| Formula | Symmetry | System | Functional | Remark | Result |
|---|---|---|---|---|---|
| PbZrO3 | Pbam | Ti substituting for Zr, 1 in 8 | r²SCAN+rVV10 | doubtful: it includes the strain energy of another functional's geometry | substitutional energy 1.11 eV |
| zirconium monotelluride (ZrTe) | P4/nmm, no. 129 | 2D sheet, thickness 1 layer | HSE06+D3(BJ) | - | computed band gap 0.00 eV |